Computed values

ZB ZnO containing 8.33% sodium and 8.33% indium (cation basis), zero pressure, one Zn40Na4In4O48 SQS by HSE06 on r2SCAN+rVV10 geometries (remark: not checked against measurements) → energy above the wurtzite phase 18.3 meV per formula unit
flat-constrained layered hexagonal AlN with 8.33% P substitution on the anion sublattice, no external stress, supercell composition Al48P4N44 by DFT (LDA) (remark: not checked against measurements) → energy above the wurtzite phase 320.6 meV per formula unit
B3-type Zn0.67Mg0.33O with Ca at 16.7% cation-site occupancy, zero pressure, one Zn24Mg16Ca8O48 SQS by HSE06 on r2SCAN+rVV10 geometries (remark: not checked against measurements) → energy above the wurtzite phase 45.2 meV per formula unit
rock salt AlN with In on 4.17% of the cation sites and Y on 4.17% of the cation sites, stress-free, one quasi-random Al44In2Y2N48 cell by DFT-r2SCAN (remark: the same calculation in r2SCAN+rVV10 missed its lab check) → energy above the wurtzite phase 408.5 meV per formula unit
ZB AlN containing 12.5% magnesium and 12.5% zirconium (cation basis), zero pressure, one Al36Mg6Zr6N48 SQS by HSE06 on r2SCAN+rVV10 geometries (remark: not checked against measurements) → energy above the wurtzite phase 45.6 meV per formula unit
ZB AlN containing 12.5% lithium and 12.5% tantalum (cation basis), zero pressure, one Al36Li6Ta6N48 SQS by HSE06 on r2SCAN+rVV10 geometries (remark: not checked against measurements) → energy above the wurtzite phase -5.2 meV per formula unit